{"formula": "Pt1 Se4 Sn1", "case": "free-standing 2D crystal, uniaxial ΔL/L_0 = -1.2% along the in-plane direction orthogonal to a shortest lattice vector", "xc": "LDA", "valence band maximum below the vacuum level [eV]": 5.59}
{"formula": "WSeTe", "case": "sheet, +1% biaxial strain in its plane", "xc": "PBEsol", "remark": "doubtful", "valence band maximum below the vacuum level [eV]": 5.36}